r2SCAN gives a Ga atom occupying a B lattice site in Al3As5B2 (space group I-4m2) (1/10 substitution) a substitution energy E_sub of -1.5 eV.
HSE06 predicts that the (100) surface plane of AsGa3In2Sb4 (space group Imm2) (film thickness 4.4 Å) has a calculated minimum direct band gap of 1.347 eV.
vdW-DF-cx gives the neutral Mo vacancy (site 2 of 2) in Al9Mo3Ti4 (space group P4/mmm) (32 atoms per supercell) an average DOS within approximately ±0.4 eV of the Fermi level of 0.667 states/eV per atom.
PBEsol predicts that Cr3VW2 (space group P4/mmm) has an average DOS within approximately ±0.2 eV of the Fermi level of 0.589 states/eV per atom, an arithmetic mean of the Voigt and Reuss shear moduli of 118.5 GPa, a VRH-averaged elastic modulus E of 311.6 GPa, an elastic stiffness c11 of 508.1 GPa, an elastic stiffness c12 of 168.6 GPa and an elastic stiffness c13 of 162.4 GPa.
r2SCAN gives Nb substituting for Cr in L12 CrPt3 (space group Pm-3m) (1 in 8) (remark: doubtful) a net μ_spin per cell of 21.66 Bohr magnetons.
rev-vdW-DF2 gives a sheet of 2H-TaS2 (space group P63/mmc) (2 layers) (remark: doubtful: the average over energy may be far from the value at the Fermi level itself, and can even change the other way) an average DOS within approximately ±0.2 eV of the Fermi level of 0.791 states/eV per atom.
r2SCAN predicts that Gd2In3Yb (space group P-3m1) has a volume per atom of 27 Å³ per atom.
SevenNet-0 (machine-learned potential) predicts that neutral antisite Sc on the Y sublattice (site 1 of 3) in Sb8Sc3Y5 (space group R-3m) (32-atom supercell, elemental reference states) has an E_form of 0.3 eV.
AM05 gives a Se atom occupying an In lattice site in wurtzite AsIn (space group P6_3mc) (1/18 substitution) (remark: doubtful: it includes the strain energy of another functional's geometry) a substitution energy E_sub of 2.2 eV.
BEEF-vdW gives the (110) surface of Au8Ga2Sb (space group C2/m) (11.2 Å film) (remark: doubtful: it includes the strain energy of another functional's geometry) a γ_surf of 0.4 J m⁻².
r2SCAN+D3(BJ) predicts that a sheet of Mo2Nb2O11 (space group R-3m) (1L) has an average electron effective mass of 0.60 m_0.
HISS predicts that the (101) surface of IrAuSn4 (space group P4/mmm) (11.3 Å film) has an average DOS within approximately ±0.2 eV of the Fermi level of 0.317 states/eV per atom.
r2SCAN+SOC predicts that Cd substituting for Al (12-fold site) in CaRhAl5 (space group P4/mmm) (1 in 20) has an average DOS within approximately ±0.4 eV of the Fermi level of 0.343 states/eV per atom.
HSE06 predicts that Ir3Ni5Si8 (space group Cm) has an average DOS within approximately ±0.4 eV of the Fermi level of 0.142 states/eV per atom.
r2SCAN predicts that the (100) surface plane of MoNTi (space group P4/nmm) (film thickness 7.6 Å) has an average nearest-neighbor distance ⟨d_NN⟩ of 2.032 Å, a film thickness (nucleus to nucleus) of 6.069 Å and a minimum nearest-neighbour distance of 1.922 Å.
optB88-vdW gives a Ta atom occupying a Zr lattice site in ClI2Zr (space group Ama2) (1/8 substitution) a substitution energy E_sub of 2.8 eV.
HSE06 gives the (110) surface plane of MnNiSn (space group F-43m) (film thickness 6.1 Å) a work function Φ of 4.2 eV.
LDA predicts that a (10-10) film of Cu2LaMg (approximately 8 Å thick, with Ag on the outermost Cu sites) has an average DOS within approximately ±0.2 eV of the Fermi level of 0.719 states/eV per atom.
HSE06 predicts that a neutral Ga interstitial in Zr6NiGa2 (space group P-62m) (27-atom cell) has an average DOS within approximately ±0.4 eV of the Fermi level of 0.678 states/eV per atom.
SCAN gives the neutral Sc vacancy (next to 1 P and 4 S) in P3S4Sc8 (space group C2/m) (30-atom supercell, elemental reference states) (remark: doubtful: it includes the strain energy of another functional's geometry) an E_form of 2.0 eV.
HSE12 gives the (110) surface plane of CoMn3 (space group P4/mmm) (film thickness 3.9 Å) a calculated bandgap of 0.0 eV.
r2SCAN+SOC predicts that the (11-20) surface plane of CaHgO2 (space group R-3m) (film thickness 7.1 Å) has an ionization potential (IP) of 5.2 eV.
r2SCAN gives the neutral Sc vacancy in InScSe2 (space group R-3m) (28 atoms per supercell) a mean outward displacement of first-shell atoms from the defect site of 0.093 Å and a maximum host-atom displacement of 0.378 Å.
PBEsol gives a neutral F vacancy (3-fold site) in CsMnF4 (space group P4/n) (24-atom cell, from the pure elements) an E_form of 3.6 eV.